Relaxed structures from a DFT study of Y on Al's site next to Zr on Al's site in AlN (P63mc)

They can include metastable forms and reference structures, such as a clean host or a free molecule. Learned potentials proposed many of the starting structures, and made any amorphous part.

A periodic cell (Al148N150YZr, charge +1), relaxed in HSE06:
300
Lattice="15.5237 0 0 -7.7618 13.4439 0 0 0 14.9044" pbc="T T T"
Al 0.009 1.799 -0.001
Al 12.464 1.877 0.003
Al -1.542 4.499 0.001
Al 7.748 4.5 0.001
Al 6.218 7.15 0.001
Al -6.19 12.55 0.001
Al 6.305 12.546 0.003
N 1.547 9.591 1.81
N -0.235 12.678 1.81
N 3.332 12.679 1.826
N 0.005 1.796 1.894
N 3.095 1.798 1.894
N 6.174 1.84 1.891
N 9.311 1.789 1.895
N 12.453 1.842 1.894
N -1.55 4.481 1.897
N 1.552 4.472 1.894
N 4.653 4.48 1.893
N 7.759 4.486 1.9
N 10.865 4.484 1.898
N -0.025 7.113 1.894
N 3.127 7.117 1.891
N -3.108 7.169 1.897
N 6.212 7.167 1.9
N 9.313 7.17 1.895
N -4.66 9.858 1.897
N -1.546 9.864 1.897
N 4.652 9.859 1.895
N 7.763 9.857 1.898
N -6.21 12.551 1.897
N -3.168 12.556 1.894
N 6.268 12.553 1.894
Al 1.553 0.898 2.483
Al 4.641 0.905 2.479
Al 13.987 0.906 2.487
Al 7.702 0.953 2.484
Al 10.914 0.979 2.501
Al 0.001 3.586 2.484
Al 3.103 3.585 2.482
Al 6.198 3.607 2.489
Al 9.311 3.597 2.49
Al 12.428 3.615 2.495
Al -1.569 6.257 2.491
Al 1.551 6.257 2.48
Al 4.67 6.254 2.489
Al 7.766 6.277 2.488
Al 10.862 6.279 2.484
Al -0.029 8.881 2.483
Al 3.123 8.884 2.484
Al -3.109 8.961 2.482
Al 6.218 8.955 2.49
Al 9.316 8.958 2.484
Al -4.681 11.647 2.491
Y 1.522 11.635 2.472
Al 7.791 11.645 2.495
Al -1.639 11.668 2.483
Al 4.752 11.653 2.501
N 1.551 0.896 4.38
N 4.656 0.897 4.38
N 7.76 0.893 4.388
N 10.868 0.896 4.392
N 13.968 0.895 4.386
N -0.002 3.585 4.38
N 3.105 3.586 4.38
N 6.209 3.589 4.385
N 9.313 3.581 4.385
N 12.418 3.588 4.39
N -1.557 6.273 4.387
N 1.552 6.274 4.38
N 4.659 6.272 4.385
N 7.763 6.275 4.382
N 10.865 6.275 4.38
N -3.103 8.965 4.38
N 0.005 8.963 4.386
N 3.1 8.964 4.388
N 6.205 8.965 4.385
N 9.313 8.962 4.38
N -4.661 11.649 4.387
N 7.763 11.65 4.39
N -1.551 11.657 4.386
N 4.657 11.655 4.392
N 1.552 11.652 4.645
Al 0.002 1.795 4.968
Al 3.103 1.794 4.966
Al 6.202 1.799 4.972
Al 9.311 1.792 4.983
Al 12.423 1.8 4.984
Al -1.55 4.482 4.973
Al 1.552 4.48 4.966
Al 4.654 4.481 4.972
Al 7.76 4.484 4.97
Al 10.865 4.486 4.971
Al -3.108 7.171 4.968
Al -0.002 7.163 4.973
Al 3.106 7.162 4.973
Al 6.21 7.169 4.97
Al 9.314 7.171 4.968
Al -4.658 9.857 4.968
Al -1.552 9.86 4.972
Al 4.655 9.858 4.983
Al 7.764 9.856 4.971
Al 6.217 12.549 4.984
Al -6.209 12.55 4.973
Al -3.113 12.551 4.973
Al 1.551 9.826 5.055
Al -0.03 12.564 5.055
Al 3.13 12.563 5.055
N 0 1.794 6.862
N 3.103 1.794 6.862
N 6.206 1.797 6.868
N 9.316 1.789 6.884
N 12.417 1.795 6.88
N -1.551 4.481 6.866
N 1.552 4.481 6.862
N 4.655 4.481 6.865
N 7.761 4.482 6.864
N 10.865 4.484 6.864
N -3.107 7.171 6.863
N -0.002 7.167 6.868
N 3.106 7.167 6.868
N 6.209 7.17 6.864
N 9.314 7.171 6.863
N 1.551 9.834 6.934
N -4.658 9.858 6.863
N -1.552 9.86 6.871
N 4.654 9.864 6.884
N 7.763 9.858 6.864
N -3.109 12.549 6.868
N 6.21 12.546 6.88
N -6.21 12.55 6.866
N -0.023 12.561 6.934
N 3.129 12.563 6.936
Al 1.553 0.898 7.449
Al 0.001 3.586 7.449
Al 3.103 3.585 7.45
Al 9.313 3.593 7.449
Al -1.556 6.273 7.449
Al 7.763 6.275 7.448
Al -3.109 8.961 7.449
Al 6.215 8.959 7.449
Al -4.661 11.65 7.449
Al 4.653 0.899 7.45
Al 7.752 0.911 7.477
Al 10.871 0.907 7.493
Al 13.977 0.9 7.452
Al 6.207 3.589 7.45
Al 12.419 3.594 7.45
Al 1.552 6.27 7.45
Al 4.659 6.271 7.45
Al 10.865 6.277 7.45
Al 3.112 8.948 7.477
Al -0.013 8.95 7.475
Al 9.315 8.961 7.45
Al -1.57 11.648 7.475
Al 7.769 11.648 7.45
Al 1.553 11.653 7.455
Al 4.668 11.651 7.493
N 1.553 0.898 9.346
N 4.653 0.899 9.345
N 13.978 0.901 9.345
N 0.001 3.586 9.346
N 3.103 3.585 9.346
N 6.208 3.588 9.345
N 9.313 3.595 9.343
N 12.418 3.593 9.344
N -1.556 6.274 9.343
N 1.552 6.271 9.345
N 4.658 6.272 9.346
N 7.763 6.275 9.343
N 10.865 6.276 9.346
N -3.11 8.96 9.344
N 6.217 8.958 9.343
N 9.315 8.962 9.346
N -4.66 11.649 9.343
N 7.768 11.648 9.344
N 7.755 0.905 9.366
N 10.867 0.898 9.4
N -0.01 8.956 9.365
N 3.108 8.953 9.366
N -1.563 11.647 9.365
N 1.557 11.655 9.383
N 4.658 11.653 9.4
Al 0.007 1.797 9.933
Al 3.103 1.795 9.933
Al 6.197 1.801 9.935
Al 9.3 1.813 9.927
Al 12.437 1.809 9.925
Al -1.549 4.485 9.928
Al 1.553 4.48 9.933
Al 4.655 4.481 9.931
Al 7.758 4.487 9.929
Al 10.866 4.488 9.931
Al -3.107 7.17 9.931
Al -0.003 7.159 9.931
Al 3.105 7.156 9.935
Al 6.212 7.165 9.929
Al 9.314 7.171 9.932
Al 1.548 9.847 9.929
Al 4.667 9.838 9.927
Al -4.659 9.858 9.931
Al -1.565 9.853 9.936
Al 7.766 9.856 9.931
Al -6.205 12.55 9.928
Al -3.117 12.552 9.931
Al -0.013 12.551 9.929
Al 6.232 12.557 9.925
Al 3.101 12.546 9.972
N 0.005 1.796 11.832
N 3.102 1.796 11.83
N 6.196 1.8 11.829
N 9.295 1.82 11.814
N 12.445 1.815 11.815
N -1.546 4.486 11.823
N 1.553 4.479 11.83
N 4.654 4.48 11.827
N 7.755 4.488 11.824
N 10.866 4.485 11.829
N -3.106 7.17 11.828
N -0.001 7.154 11.822
N 3.104 7.156 11.829
N 6.211 7.162 11.825
N 9.313 7.17 11.829
N 1.546 9.84 11.835
N 4.67 9.83 11.815
N -4.659 9.859 11.828
N -1.563 9.853 11.826
N 7.764 9.858 11.829
N -6.203 12.552 11.823
N -3.12 12.556 11.822
N -0.021 12.553 11.835
N 6.241 12.56 11.815
N 3.104 12.548 11.965
Al 10.868 0.987 12.344
Al 4.736 11.609 12.344
Al 1.556 0.897 12.415
Al 4.649 0.899 12.416
Al 7.749 0.915 12.396
Al 13.983 0.904 12.41
Al 0.002 3.589 12.415
Al 3.104 3.586 12.415
Al 6.205 3.592 12.413
Al 9.305 3.611 12.415
Al 12.428 3.609 12.411
Al -1.556 6.272 12.412
Al 1.55 6.267 12.416
Al 4.66 6.267 12.413
Al 7.762 6.275 12.415
Al 10.866 6.279 12.416
Al -0.024 8.938 12.397
Al 3.114 8.944 12.396
Al 6.226 8.943 12.415
Al -3.113 8.959 12.418
Al 9.318 8.96 12.416
Al -1.586 11.644 12.397
Al 1.486 11.614 12.395
Al 7.786 11.648 12.41
Al -4.661 11.65 12.412
N 10.872 1.107 14.242
N 4.841 11.552 14.242
N 1.552 0.896 14.315
N 4.653 0.898 14.316
N 7.761 0.924 14.289
N 13.964 0.893 14.317
N -0.001 3.586 14.315
N 3.104 3.586 14.313
N 6.207 3.595 14.31
N 9.3 3.631 14.313
N 12.433 3.633 14.306
N -1.562 6.272 14.307
N 1.551 6.271 14.316
N 4.664 6.268 14.31
N 7.765 6.277 14.312
N 10.865 6.283 14.313
N -0.046 8.916 14.284
N 3.127 8.95 14.289
N 6.241 8.929 14.313
N -3.115 8.957 14.316
N 9.32 8.958 14.313
N -4.664 11.646 14.307
N -1.616 11.636 14.283
N 7.81 11.641 14.306
N 1.407 11.568 14.351
Zr 3.162 12.581 14.71
Al 3.101 1.797 14.903
Al 6.193 1.811 14.899
Al 9.274 1.866 14.899
Al 1.554 4.477 14.903
Al 4.654 4.48 14.901
Al 10.867 4.501 14.901
Al -0.015 7.142 14.902
Al 3.112 7.148 14.899
Al -3.107 7.17 14.901
Al 9.315 7.171 14.9
Al 1.516 9.727 14.863
Al 4.7 9.789 14.899
Al -4.659 9.858 14.901
Al -1.567 9.851 14.892
Al 7.778 9.851 14.901
Al -3.137 12.55 14.902
Al -0.133 12.584 14.863

A periodic cell (Al148N150YZr, net moment 1 μB), relaxed in HSE06:
300
Lattice="15.5237 0 0 -7.7618 13.4439 0 0 0 14.9044" pbc="T T T"
Al 3.102 1.793 -0.001
Al 6.208 1.784 0
Al 1.551 4.479 -0.001
Al 4.65 4.477 0.002
Al 7.757 4.478 0.025
Al 10.873 4.472 0.01
Al -3.097 7.171 0.007
Al 3.097 7.173 0
Al 6.204 7.168 0.025
Al -4.652 9.865 0.007
Al 1.549 9.86 0
Al 7.757 9.869 0.01
Al -0.001 12.544 0
N 0.002 1.794 1.894
N 3.104 1.794 1.895
N 6.211 1.786 1.894
N 9.315 1.783 1.89
N 12.42 1.79 1.893
N -1.548 4.479 1.891
N 1.553 4.48 1.895
N 4.651 4.478 1.894
N 7.762 4.486 1.934
N 10.874 4.474 1.901
N -3.096 7.173 1.899
N 0.002 7.173 1.89
N 3.1 7.175 1.894
N 6.213 7.168 1.934
N 9.31 7.168 1.915
N -4.65 9.865 1.899
N -1.548 9.861 1.89
N 1.551 9.86 1.895
N 4.649 9.864 1.89
N 7.759 9.869 1.901
N -3.101 12.549 1.89
N 0.001 12.546 1.895
N 3.103 12.547 1.893
N -6.209 12.553 1.891
N 6.208 12.55 1.893
Al 1.553 0.899 2.482
Al 4.655 0.894 2.477
Al 7.763 0.892 2.481
Al 10.869 0.893 2.478
Al 13.973 0.898 2.479
Al 0.003 3.584 2.482
Al 3.102 3.584 2.486
Al 6.197 3.575 2.474
Al 9.326 3.571 2.471
Al 12.429 3.58 2.479
Al -1.544 6.271 2.474
Al 1.55 6.273 2.477
Al 4.643 6.268 2.474
Al 7.769 6.278 2.529
Al 10.876 6.271 2.471
Al -3.097 8.967 2.475
Al 0 8.964 2.479
Al 3.102 8.966 2.481
Al 6.203 8.98 2.47
Al 9.316 8.972 2.471
Al -4.656 11.661 2.474
Al -1.552 11.651 2.479
Al 1.552 11.651 2.482
Al 4.655 11.656 2.478
Al 7.762 11.663 2.479
N 1.554 0.902 4.378
N 4.653 0.895 4.37
N 7.764 0.893 4.379
N 10.874 0.891 4.372
N 13.976 0.899 4.374
N 0.006 3.584 4.378
N 3.106 3.586 4.384
N 6.19 3.567 4.362
N 9.334 3.56 4.354
N 12.433 3.578 4.372
N -1.535 6.267 4.364
N 1.549 6.271 4.37
N 4.631 6.266 4.362
N 10.893 6.265 4.368
N -3.095 8.968 4.366
N 0.002 8.964 4.376
N 3.103 8.966 4.379
N 6.197 8.993 4.354
N 9.32 8.99 4.368
N -4.655 11.671 4.364
N -1.551 11.653 4.376
N 1.553 11.652 4.379
N 4.656 11.661 4.372
N 7.763 11.668 4.372
N 7.774 6.281 4.508
Al 7.764 4.399 4.92
Al 10.876 4.465 4.942
Al -3.073 7.176 4.942
Al 6.139 7.214 4.92
Al -4.636 9.884 4.942
Al 7.753 9.875 4.942
Al 0.002 1.794 4.964
Al 3.107 1.793 4.965
Al 6.204 1.776 4.962
Al 9.324 1.774 4.967
Al 12.424 1.788 4.961
Al -1.545 4.48 4.962
Al 1.554 4.483 4.965
Al 4.659 4.482 4.967
Al 0.005 7.171 4.96
Al 3.087 7.174 4.962
Al 9.394 7.216 4.966
Al -1.547 9.862 4.966
Al 1.55 9.861 4.966
Al 4.646 9.877 4.967
Al 0.001 12.545 4.966
Al 3.105 12.548 4.965
Al -6.207 12.555 4.962
Al -3.102 12.552 4.96
Al 6.208 12.554 4.961
N 7.782 4.227 6.8
N 10.875 4.452 6.833
N -3.023 7.185 6.824
N 5.999 7.315 6.8
N -4.603 9.923 6.824
N 7.741 9.881 6.833
N 6.194 1.743 6.855
N 9.338 1.74 6.864
N 0.003 1.794 6.861
N 3.108 1.796 6.864
N 12.425 1.783 6.858
N -1.544 4.479 6.862
N 1.557 4.483 6.864
N 4.674 4.491 6.871
N 0.01 7.176 6.854
N 3.054 7.182 6.855
N 9.531 7.295 6.864
N -1.542 9.865 6.862
N 1.545 9.864 6.862
N 4.623 9.906 6.864
N 0.001 12.539 6.862
N 3.101 12.546 6.861
N -6.207 12.556 6.862
N -3.095 12.554 6.854
N 6.204 12.558 6.858
Zr 7.692 6.234 7.233
Al 7.764 0.881 7.449
Al 12.436 3.57 7.448
Al 11.001 6.248 7.401
Al -3.097 8.967 7.434
Al 0.001 8.963 7.448
Al 3.092 8.972 7.449
Al 9.359 9.092 7.401
Al -1.552 11.652 7.448
Al 1.552 11.651 7.449
Al 7.757 11.674 7.448
Al 1.553 0.904 7.451
Al 4.649 0.882 7.455
Al 10.883 0.877 7.455
Al 13.977 0.9 7.45
Al 6.184 3.506 7.464
Al 9.361 3.51 7.461
Al 0.007 3.582 7.451
Al 3.106 3.586 7.455
Al -1.517 6.272 7.45
Al 1.536 6.274 7.455
Al 4.575 6.291 7.464
Al 6.168 9.041 7.461
Al -4.641 11.683 7.45
Al 4.648 11.676 7.455
N 1.552 0.907 9.347
N 13.974 0.898 9.347
N 12.457 3.53 9.344
N 0.009 3.58 9.347
N 3.098 3.581 9.35
N 11.117 6.121 9.254
N -1.491 6.265 9.346
N -3.116 8.956 9.344
N -0.001 8.964 9.349
N 9.307 9.256 9.254
N -4.634 11.709 9.346
N -1.552 11.65 9.349
N 1.552 11.651 9.348
N 7.733 11.712 9.344
N 4.649 0.888 9.351
N 7.762 0.887 9.352
N 10.869 0.889 9.355
N 6.161 3.507 9.352
N 9.315 3.58 9.362
N 7.451 6.095 9.351
N 1.541 6.271 9.351
N 4.565 6.271 9.352
N 3.097 8.968 9.352
N 6.205 8.967 9.362
N 4.652 11.658 9.355
Y 9.295 7.159 9.78
Al 0.001 1.793 9.934
Al 3.104 1.792 9.936
Al 9.315 1.779 9.945
Al 12.429 1.769 9.943
Al 10.922 4.419 9.935
Al -1.541 4.473 9.93
Al 1.551 4.481 9.936
Al 4.648 4.476 9.936
Al -3.032 7.149 9.929
Al 0.016 7.174 9.944
Al -4.639 9.933 9.929
Al -1.556 9.857 9.93
Al 1.546 9.864 9.936
Al 4.645 9.867 9.945
Al 7.736 9.939 9.935
Al 0.001 12.54 9.936
Al 3.098 12.544 9.942
Al -6.211 12.562 9.93
Al -3.093 12.56 9.944
Al 6.194 12.569 9.943
Al 6.195 1.752 9.951
Al 7.69 4.393 9.963
Al 3.063 7.178 9.951
Al 6.097 7.152 9.963
N -0.002 1.792 11.833
N 3.104 1.791 11.834
N 6.206 1.78 11.847
N 9.313 1.787 11.842
N 12.419 1.786 11.839
N -1.553 4.479 11.831
N 1.551 4.482 11.834
N 4.656 4.481 11.841
N 10.868 4.475 11.839
N -3.105 7.165 11.833
N 0 7.172 11.84
N 3.092 7.173 11.847
N -4.662 9.862 11.833
N -1.557 9.856 11.83
N 1.548 9.86 11.833
N 4.652 9.861 11.841
N 7.757 9.864 11.839
N -6.212 12.549 11.831
N -3.103 12.546 11.84
N -0.001 12.543 11.833
N 3.1 12.545 11.837
N 6.204 12.551 11.839
N 7.753 4.459 11.859
N 6.186 7.174 11.859
N 9.306 7.166 12.013
Al 1.551 0.897 12.418
Al 4.651 0.892 12.427
Al 7.761 0.889 12.425
Al 10.867 0.892 12.423
Al 13.972 0.897 12.425
Al 0 3.583 12.418
Al 3.101 3.583 12.419
Al 6.2 3.573 12.439
Al 9.314 3.581 12.431
Al 12.423 3.579 12.423
Al -1.551 6.271 12.421
Al 1.546 6.271 12.427
Al 4.642 6.272 12.439
Al -3.11 8.96 12.415
Al -0.004 8.964 12.42
Al 3.098 8.965 12.425
Al 6.205 8.964 12.431
Al -1.553 11.648 12.42
Al 1.549 11.65 12.422
Al -4.659 11.654 12.421
Al 4.654 11.653 12.423
Al 7.759 11.658 12.423
Al 7.737 6.26 12.457
Al 10.875 6.265 12.465
Al 9.31 8.975 12.465
N 1.552 0.898 14.314
N 4.653 0.895 14.321
N 7.761 0.892 14.319
N 10.867 0.894 14.318
N 13.973 0.897 14.319
N 0.001 3.584 14.314
N 3.102 3.583 14.315
N 6.206 3.58 14.336
N 9.312 3.585 14.334
N 12.422 3.58 14.318
N -1.55 6.272 14.317
N 1.55 6.271 14.321
N 4.65 6.274 14.336
N -3.107 8.962 14.316
N -0.001 8.964 14.315
N 3.1 8.964 14.319
N 6.208 8.961 14.334
N -4.658 11.654 14.317
N -1.552 11.65 14.315
N 1.551 11.651 14.317
N 4.655 11.653 14.318
N 7.759 11.657 14.318
N 7.739 6.261 14.357
N 10.881 6.264 14.356
N 9.312 8.98 14.357
Al 0.001 1.793 14.902
Al 9.314 1.786 14.902
Al 12.42 1.789 14.902
Al -1.55 4.479 14.9
Al 0 7.171 14.9
Al 9.307 7.166 14.894
Al -1.553 9.859 14.899
Al 4.651 9.862 14.902
Al -3.104 12.547 14.9
Al 3.102 12.546 14.903
Al -6.21 12.551 14.9
Al 6.207 12.55 14.902

A periodic cell (Al148N150YZr, charge -1, net moment 2 μB), relaxed in HSE06:
300
Lattice="15.5237 0 0 -7.7618 13.4439 0 0 0 14.9044" pbc="T T T"
Al -0.002 1.791 0.002
Al 3.103 1.792 -0.001
Al 6.207 1.795 0
Al 9.312 1.795 0.004
Al 12.42 1.795 -0.001
Al 4.657 4.479 0
Al 7.761 4.481 0.004
Al 10.865 4.482 0.001
Al 6.21 7.167 0.004
Al 9.314 7.17 0.001
Al 1.546 9.856 0.045
Al -6.212 12.548 0.002
Al 6.211 12.549 0.006
N -0.002 1.788 1.898
N 3.099 1.79 1.893
N 6.201 1.798 1.892
N 9.31 1.794 1.9
N 12.423 1.795 1.89
N -1.555 4.465 1.88
N 1.55 4.465 1.887
N 4.657 4.473 1.892
N 7.76 4.481 1.9
N 10.864 4.48 1.896
N -0.007 7.14 1.871
N 3.112 7.137 1.857
N -3.112 7.166 1.882
N 6.209 7.167 1.9
N 9.312 7.169 1.896
N -4.674 9.865 1.88
N -1.583 9.869 1.871
N 4.684 9.87 1.867
N 7.766 9.862 1.89
N -6.215 12.549 1.898
N 6.211 12.549 1.903
N -3.12 12.555 1.887
N -0.025 12.572 1.857
N 3.127 12.566 1.867
N 1.54 9.853 2.008
Al 3.173 8.918 2.448
Al 1.547 11.734 2.448
Al 1.55 0.895 2.484
Al 4.652 0.899 2.481
Al 7.751 0.906 2.491
Al 10.871 0.907 2.484
Al 13.969 0.896 2.486
Al -0.004 3.581 2.482
Al 3.104 3.58 2.481
Al 6.207 3.584 2.487
Al 9.312 3.586 2.489
Al 12.417 3.582 2.481
Al -1.568 6.253 2.468
Al 1.559 6.262 2.458
Al 4.659 6.261 2.491
Al 7.762 6.273 2.489
Al 10.864 6.273 2.486
Al -0.085 8.914 2.487
Al -3.132 8.96 2.468
Al 6.221 8.962 2.484
Al 9.31 8.963 2.481
Al -4.663 11.651 2.482
Al -1.56 11.664 2.458
Al 4.654 11.65 2.481
Al 7.76 11.65 2.486
N -1.607 6.198 4.348
N 1.576 6.247 4.347
N 3.375 8.803 4.287
N -3.199 8.954 4.348
N -1.564 11.686 4.347
N 1.548 11.967 4.287
N 1.549 0.895 4.381
N 4.647 0.906 4.377
N 13.971 0.895 4.385
N 7.73 0.953 4.386
N 10.891 0.96 4.375
N -0.002 3.575 4.382
N 3.108 3.573 4.377
N 6.21 3.586 4.382
N 9.311 3.594 4.384
N 12.41 3.579 4.374
N 4.69 6.219 4.386
N 7.768 6.268 4.384
N 10.857 6.269 4.382
N -0.302 8.789 4.351
N 6.277 8.953 4.375
N 9.304 8.958 4.374
N 4.645 11.645 4.387
N -4.667 11.655 4.382
N 7.76 11.653 4.385
Al -0.037 7.044 4.93
Al -1.681 9.891 4.93
Y 1.569 9.869 4.873
Al 0 1.786 4.972
Al 3.098 1.789 4.97
Al 6.191 1.81 4.975
Al 9.31 1.803 4.966
Al 12.43 1.81 4.975
Al -1.569 4.449 4.974
Al 1.557 4.464 4.966
Al 4.663 4.458 4.975
Al 7.76 4.481 4.968
Al 10.866 4.481 4.966
Al 3.144 7.117 4.977
Al -3.105 7.171 4.953
Al 6.216 7.163 4.966
Al 9.313 7.171 4.966
Al 4.738 9.833 4.973
Al -4.694 9.861 4.974
Al 7.782 9.86 4.975
Al 6.205 12.546 4.973
Al -6.216 12.551 4.972
Al -3.117 12.561 4.966
Al -0.027 12.609 4.977
Al 3.122 12.632 4.973
N -0.018 6.872 6.799
N -1.819 9.993 6.799
N -0.001 1.783 6.868
N 3.099 1.79 6.867
N 6.201 1.802 6.876
N 9.312 1.801 6.872
N 12.425 1.797 6.872
N -1.581 4.421 6.87
N 1.576 4.428 6.863
N 4.661 4.471 6.876
N 7.76 4.481 6.869
N 10.863 4.479 6.869
N -3.105 7.17 6.864
N 3.114 7.159 6.886
N 6.215 7.165 6.872
N 9.31 7.168 6.869
N -4.724 9.865 6.87
N 4.732 9.858 6.871
N 7.768 9.863 6.872
N 6.211 12.549 6.871
N -6.219 12.553 6.868
N -3.14 12.596 6.863
N -0.005 12.562 6.886
N 3.141 12.614 6.871
Zr -0.003 8.961 7.118
N 1.816 10.012 7.109
Al -0.001 3.575 7.449
Al 10.863 6.273 7.449
Al -4.667 11.656 7.449
Al 1.55 0.896 7.454
Al 4.646 0.915 7.461
Al 7.756 0.911 7.464
Al 10.877 0.928 7.467
Al 13.97 0.895 7.455
Al 3.115 3.567 7.461
Al 6.212 3.587 7.461
Al 9.31 3.59 7.454
Al 12.404 3.57 7.465
Al -1.587 6.201 7.466
Al 1.573 6.21 7.457
Al 4.667 6.263 7.464
Al 7.763 6.269 7.454
Al -3.186 8.97 7.466
Al 3.212 8.959 7.526
Al 6.242 8.957 7.467
Al 9.293 8.958 7.465
Al 4.653 11.65 7.455
Al -1.598 11.702 7.457
Al 1.602 11.747 7.526
Al 7.759 11.652 7.455
N 10.866 6.274 9.349
N 1.552 0.897 9.353
N 4.654 0.903 9.359
N 7.758 0.911 9.362
N 10.872 0.914 9.366
N 13.971 0.898 9.354
N 0 3.582 9.351
N 3.108 3.58 9.359
N 6.212 3.587 9.357
N 9.314 3.59 9.353
N 12.415 3.586 9.362
N -1.559 6.264 9.361
N 1.562 6.264 9.358
N 4.668 6.264 9.362
N 7.765 6.272 9.353
N 3.163 8.938 9.416
N -3.117 8.963 9.361
N 0.011 8.97 9.408
N 6.227 8.96 9.366
N 9.313 8.96 9.362
N -4.66 11.654 9.351
N -1.556 11.666 9.358
N 1.56 11.715 9.416
N 4.657 11.652 9.363
N 7.763 11.652 9.354
Al 0 1.792 9.936
Al 3.102 1.792 9.944
Al 6.206 1.798 9.942
Al 9.314 1.799 9.943
Al 12.424 1.799 9.946
Al -1.551 4.479 9.942
Al 1.552 4.477 9.939
Al 4.66 4.477 9.942
Al 7.763 4.483 9.941
Al 10.865 4.484 9.939
Al -3.104 7.171 9.937
Al 0.004 7.184 9.926
Al 6.215 7.167 9.943
Al 9.316 7.168 9.939
Al -4.659 9.862 9.942
Al -1.538 9.856 9.926
Al 1.57 9.87 9.88
Al 7.769 9.861 9.946
Al -6.21 12.549 9.936
Al 6.211 12.549 9.937
Al -3.109 12.551 9.939
Al 3.113 7.158 9.959
Al 4.68 9.861 9.968
Al -0.007 12.562 9.959
Al 3.118 12.568 9.968
N 0 1.791 11.833
N 3.102 1.792 11.838
N 6.206 1.796 11.838
N 9.314 1.799 11.838
N 12.423 1.796 11.841
N -1.552 4.477 11.837
N 1.553 4.474 11.835
N 4.658 4.478 11.838
N 7.762 4.482 11.838
N 10.865 4.483 11.836
N -3.108 7.169 11.834
N 0.001 7.164 11.838
N 6.214 7.168 11.838
N 9.314 7.169 11.836
N -4.661 9.862 11.837
N -1.558 9.864 11.838
N 1.568 9.869 11.825
N 7.766 9.862 11.841
N -6.211 12.55 11.833
N -3.111 12.552 11.835
N 6.215 12.552 11.834
N 3.108 7.163 11.857
N 4.671 9.864 11.861
N -0.005 12.555 11.857
N 3.115 12.558 11.861
Al 1.551 0.896 12.422
Al 4.656 0.898 12.421
Al 7.761 0.904 12.422
Al 10.867 0.906 12.427
Al 13.973 0.897 12.422
Al 0 3.582 12.419
Al 3.105 3.584 12.421
Al 6.21 3.586 12.424
Al 9.314 3.588 12.425
Al 12.418 3.588 12.42
Al -1.551 6.275 12.412
Al 1.549 6.269 12.416
Al 4.663 6.27 12.422
Al 7.764 6.273 12.425
Al 10.867 6.275 12.421
Al -3.104 8.964 12.412
Al 0.014 8.971 12.394
Al 3.1 8.969 12.42
Al 6.218 8.959 12.427
Al 9.316 8.962 12.42
Al 1.556 11.645 12.42
Al -4.66 11.654 12.419
Al -1.559 11.652 12.416
Al 4.666 11.657 12.427
Al 7.763 11.654 12.422
N 1.55 0.896 14.318
N 4.655 0.899 14.315
N 7.761 0.908 14.312
N 10.864 0.907 14.317
N 13.972 0.896 14.318
N -0.001 3.58 14.312
N 3.106 3.583 14.315
N 6.21 3.586 14.318
N 9.313 3.588 14.321
N 12.415 3.586 14.314
N -1.558 6.27 14.308
N 1.55 6.264 14.309
N 4.666 6.268 14.312
N 7.763 6.272 14.321
N 10.862 6.272 14.315
N -3.112 8.96 14.308
N 0.005 8.966 14.319
N 3.098 8.967 14.335
N 6.217 8.957 14.317
N 9.312 8.96 14.314
N 1.552 11.645 14.335
N -4.663 11.654 14.312
N -1.563 11.655 14.309
N 4.666 11.657 14.314
N 7.761 11.653 14.318
Al -1.554 4.478 14.895
Al 1.55 4.475 14.899
Al -3.108 7.169 14.894
Al -0.002 7.164 14.885
Al 3.106 7.158 14.881
Al -4.661 9.861 14.895
Al -1.559 9.861 14.885
Al 4.667 9.864 14.888
Al 7.764 9.859 14.903
Al -3.112 12.55 14.899
Al -0.01 12.556 14.881
Al 3.113 12.555 14.888
